We ran LC-ωPBE-D3(BJ)/SMD//B3LYP-D4 on HF attack on a Si(OH)3-OSiH3 cluster representing SiO2 with Si–O bond rupture in aqueous medium (1 further explicit water, etchant at 1 mol/L, associative path) (remark: this method missed its lab check) and found that its complexation free energy at 25 °C (reactant complex minus separated reactants) is 21.2 kJ/mol, its ΔG_TS1 vs. isolated reactants (Si–F bond making plus 2 H transfers, T = 25 °C) is 78.0 kJ/mol, its relative Gibbs energy of intermediate 1 (adduct, 25 °C, separated reactants = 0) is 26.7 kJ/mol, its ΔG(separated reactants → TS2) at 25 °C with 2 H transfers in TS2 is 68.3 kJ/mol, its ΔG of the second intermediate vs. separated reactants (adduct, 25 °C) is 41.9 kJ/mol and its G_rel of the product complex (25 °C, reference: infinitely separated reactants) is 14.1 kJ/mol.
When the band of the antisymmetric Si-H stretch of SiH3 bonded to Si (2 modes per cell) at the reacting site before the step Si2H5* → SiH* + SiH4(g) (at two bonded surface atoms (Si-Si2H5 and Si-H)) on H-terminated Si(110) (apart from the reaction site) (1.3 nm² cell) is calculated with r2SCAN+rVV10, the ν̃_harm of the band's lowest-wavenumber component is 2216 cm-1 and the harmonic vibrational frequency of the band's highest mode is 2221 cm-1.
We ran r2SCAN+rVV10 on BCl3 adsorbed on aminated monoclinic HfO2 (001) with surface densities of 3.8 bridging NH2 and 3.8 bridging OH per nm² (coverage 0.95 per nm², intact) (remark: not checked against measurements; the surface is metastable, as it has a lower form) and found that its adsorption energy, negative when adsorption is favourable is -1.65 eV.
We ran RPBE on r2SCAN+rVV10 geometries on an orthorhombic (Pca2_1) Hf0.5Zr0.5O2(001) ferroelectric capacitor with Al(110) electrodes at zero bias (8 cation planes thick, ordered alloy, fcc Al strained to fit the film, abrupt single-domain model, polarization counted from cubic fluorite) (remark: the same calculation in HSE06 missed its lab check; the electrode is strained by up to 6.9%; an electrode reconstructed) and found that its φBn at the interface where P points from the electrode into the film is 0.90 eV, its electron injection barrier at the electrode to which the polarization points is 1.21 eV, its hole Schottky barrier height with polarization pointing away from the interface is 3.26 eV and its hole barrier height for polarization directed toward the interface is 2.96 eV.